Simulation summary

| formula | symmetry | system | functional | result |
|---|---|---|---|---|
| CdI2-type hafnium diselenide | - | 2D sheet, layer count 1 | r²SCAN | electron affinity (EA) 4.95 eV |
| tetragonal germania | - | (001)-oriented surface, t_film = 5.8 Å | GGA-PBEsol | ionization potential (IP) 8.19 eV |
| MgZn4S5 | #44 | (100)-oriented surface, t_film = 7.6 Å | GGA-PBEsol | electron affinity (EA) 3.51 eV |
| L12 Cu3Au | - | (111)-oriented surface, t_film = 8.8 Å | GGA-PBE | E_vac − EF 4.82 eV |